Computed values

Formula & Symmetry & Theory & Result \\
\hline
Li$_4$O$_4$C & Cm, No. 8 & r²SCAN & DOS effective mass m$_d$* of the conduction band 1.1 m_0; conduction band effective density of states N$_c$ at room temperature 2.8e+19 cm⁻³; energy separation between the two lowest conduction bands 0.52 eV; effective hole mass 2.9 m_0; hole DOS effective mass 14 m_0; effective density of states for holes at room temperature 1.3e+21 cm⁻³ \\
PaCsSe$_2$Cl & P2$_1$/m, No. 11 & r2SCAN+rVV10 & DOS effective mass m$_d$* of the conduction band 11 m_0; conduction band effective density of states N$_c$ at room temperature 8.8e+20 cm⁻³; splitting between the lowest CB and the next like-spin CB 0.06 eV; hole DOS effective mass 20 m_0; effective density of states for holes at room temperature 2.3e+21 cm⁻³; E(VB) − E(VB−1) in the spin channel of the valence-band maximum 0.07 eV \\
CeNa$_2$Cs$_2$S$_4$ & C2/m, No. 12 & r2SCAN+rVV10 & DOS effective mass m$_d$* of the conduction band 31 m_0; conduction band effective density of states N$_c$ at room temperature 4.3e+21 cm⁻³; energy separation between the two lowest conduction bands 0.01 eV; effective hole mass 2.4 m_0; hole DOS effective mass 2.3 m_0; effective density of states for holes at room temperature 8.8e+19 cm⁻³ \\
K2YAcTe4 & P2/m & r2SCAN+rVV10 & DOS effective mass m$_d$* of the conduction band 0.79 m_0; conduction band effective density of states N$_c$ at room temperature 1.8e+19 cm⁻³; energy separation between the two lowest conduction bands 0.07 eV; effective hole mass 0.69 m_0; hole DOS effective mass 0.97 m_0; effective density of states for holes at room temperature 2.4e+19 cm⁻³ \\
RhNa$_3$F$_7$ & Cm, No. 8 & r²SCAN & DOS effective mass m$_d$* of the conduction band 17 m_0; conduction band effective density of states N$_c$ at room temperature 1.7e+21 cm⁻³; splitting between the lowest CB and the next like-spin CB 2.37 eV; energy distance to the bottom of the conduction band of opposite spin 2.01 eV; effective hole mass 18 m_0; hole DOS effective mass 8.5 m_0 \\
V$_2$Gd$_5$O$_{12}$ & C2, No. 5 & r2SCAN+U & DOS effective mass m$_d$* of the conduction band 6.9 m_0; conduction band effective density of states N$_c$ at room temperature 4.5e+20 cm⁻³; splitting between the lowest CB and the next like-spin CB 0.01 eV; energy distance to the bottom of the conduction band of opposite spin 0.10 eV; effective hole mass 3.4 m_0; hole DOS effective mass 3.9 m_0 \\
CaCrAs2O7 & P21/c & r2SCAN+U & DOS effective mass m$_d$* of the conduction band 0.52 m_0; conduction band effective density of states N$_c$ at room temperature 9.4e+18 cm⁻³; splitting between the lowest CB and the next like-spin CB 0.69 eV; effective hole mass 17 m_0; hole DOS effective mass 10 m_0; effective density of states for holes at room temperature 8.5e+20 cm⁻³ \\
C$_{13}$H$_{11}$N$_7$O$_3$ & P2/c, No. 13 & r2SCAN+rVV10 & DOS effective mass m$_d$* of the conduction band 7.8 m_0; conduction band effective density of states N$_c$ at room temperature 5.4e+20 cm⁻³; energy separation between the two lowest conduction bands 0.00 eV; hole DOS effective mass 21 m_0; effective density of states for holes at room temperature 2.4e+21 cm⁻³; ΔE(VB1–VB2) 0.00 eV \\